Simulation summary

Fe1 Ga2 O6 Sn1 (No. 1)
functional: r2SCAN+U
average spin moment per Fe atom including induced moments: 4 Bohr magnetons